Crystal & Symmetry & System & Functional & Remark & Result \\
\hline
the third intermediate in the aqueous cleavage of the Hf-O bond of Hf(OH)3-OAl(OH)2(H2O) (a cluster model of doped or mixed HfO2) by H2O2 (keeping its O-O bond) & - & 3 further explicit waters, etchant at 1 mol/L, a path on which the metal first binds the new group; at this point: with the bond whole and a new group other than water on the metal & ωB97M-V/SMD//B3LYP-D4 & - & WBI of the Hf–O bond to the leaving group 0.41; central Hf atomic charge (IAO) 1.71 e; IAO charge on the leaving O -0.88 e \\
purple plague & Fm-3m & Al vacancy (V$_{\mathrm{Al}}$) & RPBE + dilute-defect thermodynamics & the same calculation in r2SCAN missed its lab check on diffusion in compounds & apparent defect formation energy at 300 °C, stoichiometric composition 1.20 eV; apparent activation energy of defect formation at 300 °C for a 0.2 at.% Al excess 1.59 eV; apparent activation energy of defect formation at 300 °C for a 0.2 at.% Au excess 0.82 eV \\